Computed values

| crystal | symmetry | functional | computed energy gap [eV] |
|---|---|---|---|
| monoclinic Ga3InSe4 | No. 10 | DFT (LDA) | 0.6 |
| cubic InPtZnZr | No. 216 | DFT (r2SCAN) | 0.0 |